[rSCAN] PtGe2 [Pnnm] (remark: doubtful: it includes the strain energy of another functional's geometry): heat of formation = -0.31 eV/atom
[DFT-r2SCAN] InAu3 [Cmmm] (remark: doubtful: it includes the strain energy of another functional's geometry): heat of formation = 0.04 eV/atom
[DFT-r2SCAN] Ti2ZrBa3O9 [Amm2]: heat of formation = -3.52 eV/atom
[MS2] NiPtCoAl [Pmmm] (remark: doubtful: it includes the strain energy of another functional's geometry): heat of formation = -0.54 eV/atom
[DFT-PBEsol] HfSi4C5 [I-4]: heat of formation = -0.13 eV/atom
[DFT-PBEsol] Mo4S3Se2Te3 [P3m1] (remark: doubtful: it includes the strain energy of another functional's geometry): heat of formation = -0.55 eV/atom
[LAK] half-Heusler LaPtBi [F-43m]: heat of formation = -1.14 eV/atom
[MACE-MPA-0 (machine-learned potential)] GaSc4N5 [R-3m]: heat of formation = -1.58 eV/atom
[rev-vdW-DF2] GeYGa3Te7 [P3m1] (remark: doubtful: it includes the strain energy of another functional's geometry): heat of formation = -0.39 eV/atom
[MACE-MPA-0 (machine-learned potential)] Mn5CdTe [P4/mmm]: heat of formation = 0.35 eV/atom
[r²SCAN+D3(BJ)] Hg3S2Se [I-4m2] (remark: doubtful: it includes the strain energy of another functional's geometry): heat of formation = -0.28 eV/atom
[PET-OMat-S (machine-learned potential)] Co3Ru3Nb2 [P-4m2]: heat of formation = -0.12 eV/atom